Simulation summary

| crystal | system | method | remark | In 1s binding energy shift in the initial-state approximation, relative to the In mean in the pristine film [eV] | In 1s binding energy shift in the initial-state approximation, relative to the same atom without the defect [eV] |
|---|---|---|---|---|---|
| amorphous In2O3 | In atom (bonded to 6 O; 3.75 Å from the defect) at interstitial H (charge +1; as a hydroxyl; nearest metals In at 2.6 Å, In at 2.6 Å, In at 2.7 Å, In at 3.1 Å and In at 3.3 Å) | r²SCAN | not checked against measurements; a learned potential made the glass; without the cell's charged background, about 0.2 eV higher per unit of positive charge; with the core hole its sign may differ | 0.05 | 0.04 |